DFT results

Within PET-OMat-S (machine-learned potential), orthorhombic ordered Hf0.25Ti0.75Si2 (Amm2) is found to have a volume of 15 Å³ per atom.
Within PET-MAD-S 1.6 (machine-learned potential), BGaAlSb3 (P3m1) is found to have a volume of 25 Å³ per atom.